At the r2SCAN level, YPdGa (Pnma) shows a logarithmic average phonon frequency ω_log in r2SCAN of 10.6 meV, a clean-limit London penetration depth (r2SCAN) of 64 nm, a coherence length ξ of the defect-free superconductor calculated with the r2SCAN functional of 452 nm and a r2SCAN-calculated λ × mean-squared phonon energy of 88 meV².